Fr5AgO2Se [P4/mmm]; HSE06; calculated least direct gap: 1.83 eV; calculated band gap with spin-orbit coupling: 1.79 eV; calculated least direct gap with spin-orbit coupling: 1.84 eV
Ba5Mg4Si4 [I4/m, no. 87]; r2SCAN; energy of formation: -0.36 eV per atom
LiBa2As2 [C2/m, no. 12]; r2SCAN+rVV10; distance to the next valence band: 0.13 eV
Zr3Ta3FeGa2 [P-62m, no. 189]; r2SCAN; reflectance (450 nm): 48 %; reflectance (550 nm): 51 %; reflectance (633 nm): 55 %; reflectance (650 nm): 57 %